Within optB88-vdW, GeN4SiSn2 [Pmc21] is found to have an electron effective mass of 0.30 m_e. Within LAK, O2SnZn [P4mm] is found to have an electron effective mass of 0.53 m_e. Within LDA, Ge3N8Si3 [Pm] (+4.5% shear strain between [100] and [010]) is found to have an electron effective mass of 0.38 m_e. Janus SnSSe [P3m1] (+3.6% uniaxial strain along [11-20]) was studied in r2SCAN+D3(BJ), where its electron effective mass equals 0.38 m_e. Within r²SCAN, InGa4Al3N8 [Cm] is found to have an electron effective mass of 0.21 m_e. Within mBJ, Mg2SSe [R-3m] (+1.2% biaxial strain in the (11-20) plane) (remark: doubtful) is found to have an electron effective mass of 0.36 m_e. Mg7PbSe6Te2 [Amm2] (+2.4% uniaxial strain along [001]) was studied in GGA-PBEsol, where its electron effective mass equals 0.58 m_e. Within r²SCAN, MgO5Zn4 [R3m] is found to have an electron effective mass of 0.22 m_e.